Simulation summary

With DFT-LDA, we obtain for TiZrTe4 (C2/m) a density of states within about 0.4 eV of the Fermi level of 0.458 states/eV per atom.